DFT results

Compound; Case; Functional; Remark; Result
antiparallel bilayer of WSi2N4 on MoSi2N4 sliding from AbBcBbA BaAcAaB to AbBcBbA CbBaBbC stacking; bottom-up stacking notation, uppercase anions, strained into a commensurate 1×1 cell; rev-vdW-DF2; "not checked against measurements; this method probably binds layers somewhat too strongly"; "interlayer binding energy (in AbBcBbA BaAcAaB stacking) 25.64 meV/Å²; sliding barrier (out of AbBcBbA BaAcAaB stacking) 39.12 meV per unit cell; sliding barrier per area (out of AbBcBbA BaAcAaB stacking) 5.348 meV/Å²; sliding barrier (out of AbBcBbA CbBaBbC stacking) 0.55 meV per unit cell"
a stack of MoS2, WS2 and WS2 (bottom to top) in AbA CaC AbA stacking; sites lettered from the bottom, anions in capitals, strained to a common lattice; rev-vdW-DF2; "not checked against measurements; this method probably binds layers somewhat too strongly"; areal binding energy per interlayer interface 22.47 meV/Å^2
bilayer of WSiGeN4 (N-Ge-N-W-N-Si-N from the bottom) on WSiGeN4 (N-Si-N-W-N-Ge-N from the bottom) sliding from AbBcBbA BcCaCcB to AbBcBbA CaAbAaC stacking; atomic planes listed from the bottom, A/B/C for anions and a/b/c for cations; LDA; "not checked against measurements; the LDA lacks long-range dispersion"; interlayer BE 10.08 meV/Å^2
single sheet of InS in the GaSe structure type on a polar single sheet of In2S3 in the α-In2Se3 structure type; 1×1 on 1×1 supercells, polar layer strained to fit, its dipole pointing away from the GaSe-type InS on its sixfold side; optB86b-vdW; "not checked against measurements; this method probably binds layers somewhat too strongly"; interlayer BE 19.74 meV/Å^2
bilayer of α-In2Se3-type Al2Se3 (fourfold side down) sliding from AbBcA BaAcB to AbBcA CbBaC stacking; atomic planes listed from the bottom, A/B/C for anions and a/b/c for cations; optB86b-vdW; "not checked against measurements; rough, as the gap is nearly or fully closed; sensitive to the choice of valence shells"; "interlayer binding energy (in AbBcA BaAcB stacking) 19.67 meV/Å²; peak interlayer shear stress (out of AbBcA BaAcB stacking) 283 MPa"
bilayer of PtSSe (S-Pt-Se from the bottom) on GaS sliding from AbbA BcA to AbbA CaB stacking; bottom-up stacking notation, uppercase anions, strained into a commensurate 1×1 cell; LDA; "not checked against measurements; the LDA lacks long-range dispersion"; interlayer binding energy (in AbbA BcA stacking) 11.41 meV/Å²
few-layer WSe2 (N = 5) with AbA BcB CaC BcB CbC stacking; atomic planes listed from the bottom, A/B/C for anions and a/b/c for cations; rev-vdW-DF2; "not checked against measurements; sensitive to the choice of valence shells"; areal binding energy per interlayer interface 22.64 meV/Å^2
bilayer of GaSe-type GaInSe2 (Se-In-Ga-Se from the bottom) on ZrSe2 sliding from AbC AbbA to AbC BccB stacking; bottom-up stacking notation, uppercase anions, strained into a commensurate 1×1 cell; r2SCAN+rVV10; not checked against measurements; "interlayer binding energy (in AbC AbbA stacking) 16.24 meV/Å²; sliding barrier height leaving AbC AbbA stacking 20.01 meV per unit cell; activation energy for interlayer sliding per unit area from AbC AbbA stacking 1.573 meV/Å^2; ΔE_slide out of AbC BccB stacking 8.55 meV per unit cell"
stack of α-In2Se3-type In2S3 (fourfold side down), α-In2Se3-type In2S3 (fourfold side down) and α-In2Se3-type In2S3 (fourfold side up) (bottom to top) in AbBcA BaAcB AcBbA stacking; atomic planes listed from the bottom, A/B/C for anions and a/b/c for cations; optB86b-vdW; "not checked against measurements; rough, as the gap is nearly or fully closed; this method probably binds layers somewhat too strongly"; areal binding energy per interlayer interface 19.93 meV/Å^2
stack of two identically oriented BN monolayers gliding from the Ab Bc to the Ab Ca arrangement; biaxial strain ε = -2%, site order: bottom to top, uppercase = anion; optB86b-vdW; "not checked against measurements; this method probably binds layers somewhat too strongly"; "interlayer BE 24.61 meV/Å^2; interlayer slip barrier 4.03 meV per unit cell; interlayer sliding barrier per unit area 0.769 meV/Å^2"
AP-stacked bilayer PtS2 along the sliding path from AbC AcB to AbC BaC; biaxial strain ε = +2%, site order: bottom to top, uppercase = anion; rev-vdW-DF2; "not checked against measurements; this method probably binds layers somewhat too strongly"; "interlayer BE 21.22 meV/Å^2; interlayer slip barrier 27.53 meV per unit cell; interlayer sliding barrier per unit area 2.429 meV/Å^2"
bilayer of GaSe-type GaInS2 (S-Ga-In-S from the bottom) on SnS2 sliding from AbC AccA to AbC BaaB stacking; bottom-up stacking notation, uppercase anions, strained into a commensurate 1×1 cell; rev-vdW-DF2; "not checked against measurements; this method probably binds layers somewhat too strongly"; "interlayer binding energy (in AbC AccA stacking) 16.19 meV/Å²; sliding barrier height leaving AbC AccA stacking 17.55 meV per unit cell; ΔE/A for sliding out of AbC AccA stacking 1.477 meV/Å^2; sliding barrier height leaving AbC BaaB stacking 15.14 meV per unit cell"
3-layer stack of α-In2Se3-type Ga2Se3 (fourfold side up) in AcBbA BaCcB CbAaC stacking; atomic planes listed from the bottom, A/B/C for anions and a/b/c for cations; rev-vdW-DF2; "not checked against measurements; rough, as the gap is nearly or fully closed; sensitive to the choice of valence shells"; areal binding energy per interlayer interface 17.12 meV/Å^2
a 4-layer stack of GaS in AbbA BaaB AbbA BaaB stacking; sites lettered from the bottom, anions in capitals; rev-vdW-DF2; "not checked against measurements; this method probably binds layers somewhat too strongly"; areal binding energy per interlayer interface 15.78 meV/Å^2
antiparallel vdW heterojunction of 1L HfS2 on 1L ZrS2 during interlayer slip from AbC-AcB to AbC-BaC; bottom-up stacking notation, uppercase anions, strained into a commensurate 1×1 cell; optB86b-vdW; "not checked against measurements; this method probably binds layers somewhat too strongly"; "interlayer binding energy density in AbC AcB stacking 20.86 meV/Å^2; interlayer sliding energy barrier Eb from AbC AcB stacking order 12.88 meV per unit cell; sliding barrier per area out of AbC AcB stacking 1.127 meV/Å^2; interlayer sliding energy barrier Eb from AbC BaC stacking order 10.55 meV per unit cell"
single sheet of InS in the GaSe structure type on a polar single sheet of Ga2Se3 in the α-In2Se3 structure type; commensurate 1×1-on-1×1 stacking, mismatch taken up by the polar layer, P pointing into the GaSe-type InS placed on the fourfold-coordinated face; r2SCAN+rVV10; not checked against measurements; "interlayer BE 15.08 meV/Å^2; interlayer separation measured between the facing planes of atoms 3.110 Å; change in electrostatic potential from the vacuum below to the vacuum above 1.180 V; electron transfer from the polar layer to GaSe-type InS 1.23 ×10¹² cm⁻²"
a 4-layer stack of GaSe in AbbA BccB CbbC AccA stacking; sites lettered from the bottom, anions in capitals; rev-vdW-DF2; "not checked against measurements; sensitive to the choice of valence shells"; areal binding energy per interlayer interface 15.59 meV/Å^2
bilayer of GaSe-type GaInS2 (S-In-Ga-S from the bottom) on GaSe-type GaInS2 (S-Ga-In-S from the bottom) sliding from AbbA BccB to AbbA CaaC stacking; atomic planes listed from the bottom, A/B/C for anions and a/b/c for cations; rev-vdW-DF2; "not checked against measurements; this method probably binds layers somewhat too strongly"; "interlayer BE 16.03 meV/Å^2; interlayer slip barrier 15.02 meV per unit cell; interlayer sliding barrier per unit area 1.244 meV/Å^2"
parallel bilayer of CdI2-type ZnBr2 on SnS2 sliding from AbC AbC to AbC BcA stacking; bottom-up stacking notation, uppercase anions, strained into a commensurate 1×1 cell; LDA; "not checked against measurements; the LDA lacks long-range dispersion"; Eb (AbC AbC) 8.75 meV/Å^2
monolayer GaSe-type AlSe on a polar monolayer of α-In2Se3-type Ga2Se3; 1×1 on 1×1 cells, the polar layer strained to fit, the polar layer's dipole away from GaSe-type AlSe, which lies on its sixfold side; optB86b-vdW; "not checked against measurements; sensitive to the choice of valence shells"; "interlayer BE 19.94 meV/Å^2; interlayer separation measured between the facing planes of atoms 3.180 Å"
4-layer MoS2 slab with an AbA-CaC-AcA-CbC stacking sequence; atomic planes listed from the bottom, A/B/C for anions and a/b/c for cations; rev-vdW-DF2; "not checked against measurements; this method probably binds layers somewhat too strongly"; areal binding energy per interlayer interface 22.68 meV/Å^2
WS2, 5 layers, stacking sequence AbA/BcB/CaC/AbA/BaB; atomic planes listed from the bottom, A/B/C for anions and a/b/c for cations; rev-vdW-DF2; "not checked against measurements; this method probably binds layers somewhat too strongly"; areal binding energy per interlayer interface 22.63 meV/Å^2
bilayer of BiTeBr (Br-Bi-Te from the bottom) on BiTeBr (Te-Bi-Br from the bottom) sliding from AbC AcB to AbC BaC stacking; atomic planes listed from the bottom, A/B/C for anions and a/b/c for cations; rev-vdW-DF2; "not checked against measurements; sensitive to the choice of valence shells"; "interlayer BE 12.32 meV/Å^2; interlayer slip barrier 18.99 meV per unit cell; interlayer sliding barrier per unit area 1.198 meV/Å^2; maximum interlayer shear stress 248 MPa"
vertical heterostructure of one PtS2 monolayer on one polar α-In2Se3-type Ga2S3 monolayer; 1×1 overlayer on a 1×1 polar substrate strained to fit, tetrahedral side up, substrate P↑ (toward PtS2); rev-vdW-DF2; "not checked against measurements; this method probably binds layers somewhat too strongly"; interlayer BE 17.90 meV/Å^2